Simulation summary

amorphous Si3N4 with 4.3 NH2 and 4.3 NH per nm², reaction NH2* + H2S → SH* + NH3 (surface group's replacement), simulation box cross-sectional area: 1.16 nm2 | r²SCAN+rVV10 (remark: one patch of a glass that a learned potential made) | saddle-point distance R(H···N) of the bond formed in the reaction: 1.02 angstrom | saddle-point distance R(Si···S) of the bond formed in the reaction: 2.73 angstrom | TS bond length of the scissile S-H bond: 2.49 angstrom | TS bond length of the scissile Si-N bond: 1.87 angstrom